## 4H-silicon carbide (space group #186), pair made of Si-site vanadium and a native C interstitial, 4H polytype, charge +2, spin 1/2, on the quasi-cubic site of Si, about Cs symmetry, nucleus: C with 1 C at 1.46 Å, 3 Si at 1.91 to 2.17 Å and 1 V at 2.13 Å, 2.13 Å from the atom with the most spin
PBEsol on HSE06 geometries results
¹³C isotropic hyperfine parameter a_iso: -6.39 MHz
b(¹³C) (where A∥ = a + 2b): 6.67 MHz
N↑ − N↓ in the atom's Voronoi cell: 0.067 electrons

## C (carbon) (space group #227), substitutional Tc (TcC), charge +1, spin 1, about Td symmetry, nucleus: C with 4 C at 1.54 to 1.56 Å, 2.96 Å from the atom with the most spin, mean of 12 alike
hybrid DFT (HSE06) results
¹³C isotropic hyperfine parameter a_iso: -0.86 MHz
b(¹³C) (where A∥ = a + 2b): 0.70 MHz
N↑ − N↓ in the atom's Voronoi cell: 0.000 electrons
PAW-sphere p spin population of the atom: -0.001 electrons